DFT results

We ran r2SCAN+rVV10 on Hf-Al-O-N glass (cation ratio Hf:Al = 62:38, N/(N+O) = 0.4) (remark: a learned potential made the glass) and found that its density (d) is 7.811 g/cm^3, its tensile modulus is 158.908 GPa, its mean cationic coordination number ⟨CN⟩ is 5.300, its bond length averaged over all bonds is 2.039 Å and its formation energy per atom is -2.698 eV atom⁻¹.

When TaLaOx glass (Ta:La = 75:25) is calculated with r2SCAN+rVV10 (remark: a learned potential made the glass), the minimum thermal conductivity κ_min at room temperature from the Cahill model is 0.76 W/mK, the high-temperature limit of the Cahill-Pohl minimum thermal conductivity is 0.81 W/mK, the v_L is 4.17 km s⁻¹ and the shear wave speed is 2.14 km s⁻¹.